Simulation summary

We ran optB88-vdW//rev-vdW-DF2 on the reaction Al(CH3)3Cl* + MoO2Cl* → Al(CH3)2Cl* + MoO2(CH3)Cl* on Mo(321) (remark: this method puts whole depositions too far uphill) and found that its reaction energy (each species adsorbed separately) is -0.70 eV. When the reaction Ru(cymene)(chd)* → Ru(cymene)* + chd* on Ru(0001) (chd: 1,3-cyclohexadiene, cymene: p-cymene) is calculated with rev-vdW-DF2 (remark: this method puts whole depositions too far uphill), the reaction energy (each species adsorbed separately) is -2.46 eV. When IrO(CH2CHCHCH2)* → IrO* + CH2CHCHCH2* on Ir(111) is calculated with r²SCAN+rVV10//rev-vdW-DF2 (remark: this method puts whole depositions too far uphill), the reaction energy (each species adsorbed separately) is -0.51 eV. When the reaction O-H* + TaCl5 → O-TaCl4* + HCl (first ligand exchange) on hydroxylated monoclinic HfO2(-111), with 2.3 terminal OH and 2.3 bridging OH per nm² (1.31 nm² cell) is calculated with rev-vdW-DF2//r²SCAN+rVV10 (remark: not checked against measurements), the reaction energy (from the separated reactants to the separated products, at the best site found) is -1.72 eV. When *Rh(CH2CHCH2)2 + *O → *Rh(CH2CHCH2) + *CH2CH(CH2)O on Rh(211) is calculated with r²SCAN+rVV10//rev-vdW-DF2 (remark: this method puts whole depositions too far uphill; the slab's lower magnetic state isn't used), the reaction energy (each species adsorbed separately) is 0.85 eV. When Ti(NH2)Cl2(a) → TiCl2(a) + NH2(a), TiN(100), N/Ti termination is calculated with optB88-vdW//rev-vdW-DF2 (remark: this method puts whole depositions too far uphill), the reaction energy (each species adsorbed separately) is 1.10 eV. We ran rev-vdW-DF2//r²SCAN+rVV10 on the reaction [C4H7O2]* + HfCl4 → Cl* + [C4H7O2]HfCl3 at a full inhibitor layer of butanoic acid (bound by nPrCOOH + OH* → C4H7O2* + H2O; 3.4 per nm²), less one molecule per cell, on amorphous SiO2 with 4.1 OH per nm² (1.45 nm² cell) (remark: not checked against measurements; one patch of a glass that a learned potential made; the slab has a lower form) and found that its reaction energy (from the separated reactants to the adsorbed products) is -0.20 eV. When the reaction Si-O + HF → Si-F + H-O of one molecule with one Si-O bond in Si36O75H6 model of amorphous SiO2 with a 1:6 OH-to-Si ratio (local geometry of one site selected for a low transition state: Si–O 1.61 Å, Si–O–Si 130°, 4 O nearest neighbours at the attacked Si, 2 Si at the leaving O) is calculated with r²SCAN on r²SCAN+rVV10 geometries (remark: the same calculation in r2SCAN+rVV10 missed its lab check on reaction energies; the glass is a bond-switching model; the attacked bond doesn't fully break), the reaction energy (from the free gas and the empty glass, negative if favourable) is 0.30 eV.